Calculated properties

We ran DFT (r2SCAN) on Sr3Zn3Ge2 (Cmcm) and found that its permittivity at 633 nm (ε1) is 4.3 and its permittivity at 633 nm (ε2) is 17.
When Zr3Cu4Ga2 (C2/m) is calculated with DFT (r2SCAN), the permittivity at 633 nm (ε1) is -1.9 and the permittivity at 633 nm (ε2) is 16.
When YZn3Ga2 (Immm) is calculated with DFT (r2SCAN), the permittivity at 633 nm (ε1) is -1.8 and the permittivity at 633 nm (ε2) is 40.
When CaV2Ru3 (P4/mmm) is calculated with DFT (r2SCAN), the permittivity at 633 nm (ε1) is 11 and the permittivity at 633 nm (ε2) is 41.
We ran DFT (r2SCAN) on Mg8CuZn4 (I4/m) and found that its permittivity at 633 nm (ε1) is -32 and its permittivity at 633 nm (ε2) is 12.
We ran DFT (r2SCAN) on Sc4Ni3Pt (R-3m) and found that its permittivity at 633 nm (ε1) is -1.7 and its permittivity at 633 nm (ε2) is 7.2.
We ran DFT (r2SCAN) on BaLa8Co4 (I4/m) and found that its permittivity at 633 nm (ε1) is -4.9 and its permittivity at 633 nm (ε2) is 20.
When Hf3Te2 (I4/mmm) is calculated with r2SCAN+rVV10, the permittivity at 633 nm (ε1) is 8.0 and the permittivity at 633 nm (ε2) is 9.1.